Computed values

ωB97M-V//r²SCAN+rVV10 predicts that the reaction F* + aniline → NHPh* + HF on a-Al$_2$O$_3$ with 7.2 F/nm² (1.11 nm² of surface per supercell) (remark: r2SCAN+rVV10 missed its lab check on barriers; includes a rearrangement of the surface; one patch of a glass that a learned potential made; the slab has a lower form) has an activation energy E$_a$ referenced to the adsorbed state of 2.34 eV. HSE06-D3(BJ)//r²SCAN+rVV10 with a CCSD(T) cluster correction gives the etch step (*Si)GeH2(OH) → *SiH + GeH(OH)(g) (GeH(OH) leaving) on Si(111) with a monolayer of H (one on each outermost Si atom) (simulation box with 1.15 nm² in-plane area) (remark: r2SCAN+rVV10 missed its lab check on barriers) a forward barrier height ΔE‡ of 1.63 eV, an energy barrier for the back reaction from the adsorbed product complex of 0.52 eV and an overall energy barrier (largest increase from any state to a subsequent one, including desorption) of 1.63 eV. r²SCAN+rVV10 gives the etch step (*N)2SiF2 + H2O(g) → (*N)SiF2(OH) + *NH (H2O breaking the Si-N back bond; once the site has reacted with 1 HF; the site also has a dative bond to *NH2) on β-Si$_3$N$_4$(0001) with 6.0 × 10^14 cm⁻² NH$_2$ and 6.0 × 10^14 cm⁻² NH (periodic surface cell, 1.50 nm² in area) (remark: this method missed its lab check on barriers; a higher saddle may lie on the way) an activation energy E$_a$, referenced to the adsorbed state of 1.01 eV, an E$_{TS}$ − E$_{separated}$ reactants of 0.39 eV and a reverse reaction barrier of 1.07 eV. rev-vdW-DF2//r²SCAN+rVV10 predicts that the reaction Si-H* + SiH3Me → Si-SiH2Me* + H2 (SiH3Me = methylsilane) on Si$_{0.5}$Ge$_{0.5}$(100)-(2×1) with the dangling bond of each dimer atom saturated by one H (1.22 nm² of surface per supercell) (remark: r2SCAN+rVV10 missed its lab check on barriers; one random arrangement of the alloy; other bonds change too) has an activation energy E$_a$ referenced to the adsorbed state of 2.02 eV and an energy of the transition state with respect to the separated reactants of 1.76 eV. HSE06-D3(BJ)//r²SCAN+rVV10 gives the etch step (*O)2SiF(OH) + HF(g) + HF(g) → (*O)SiF2(OH) + *OH + HF(g) (HF breaking the Si-O back bond, with a second HF as the proton's relay) on amorphous SiO2 with 4.1 OH per nm² (at a site where one Si atom starts bonded to F at 1.59, O at 1.59, O at 1.61, O at 1.63 Å, 1.45 nm² cell) (remark: r2SCAN+rVV10 missed its lab check on barriers; one patch of a glass that a learned potential made; one site of one small amorphous model; the reference surface relaxed to a lower form; the surface is metastable, as it has a lower form) an activation energy E$_a$, referenced to the adsorbed state of 0.98 eV, an E$_{TS}$ − E$_{separated}$ reactants of -0.08 eV and an energy barrier of the back reaction from the adsorbed products of 0.78 eV. rev-vdW-DF2//r²SCAN+rVV10 gives the reaction Al (adatom) + In (top layer) → Al (top layer) + In (adatom) (an adatom's exchange into the top layer) on clean InAs(110) (1.57 nm² cell) (remark: not checked against measurements; its electronic state is in doubt) an E$_{act}$ of 0.59 eV and an E$_a$,rev of 1.41 eV. rev-vdW-DF2//r²SCAN+rVV10 predicts that the reaction Hf(NEtMe)4 → Hf(NEtMe)3* + NEtMe* (Hf(NEtMe)4 = tetrakis(ethylmethylamido)hafnium) on bare W(110) slab (1.13 nm² of surface per supercell) (remark: r2SCAN+rVV10 missed its lab check on barriers; crowded by its periodic images) has an activation energy E$_a$ referenced to the adsorbed state of 0.53 eV and an energy of the transition state with respect to the separated reactants of -2.70 eV. ωB97M-V//r²SCAN+rVV10 predicts that the reaction aniline → NHPh* + H* (by N-H scission) on aminated monoclinic HfO$_2$(001) with 3.8 × 10¹⁴ cm⁻² bridging NH$_2$ and 3.8 × 10¹⁴ cm⁻² bridging OH (1.06 nm² of surface per supercell) (remark: r2SCAN+rVV10 missed its lab check on barriers; the slab has a lower form) has an activation energy E$_a$ referenced to the adsorbed state of 1.01 eV and an energy of the transition state with respect to the separated reactants of -0.09 eV.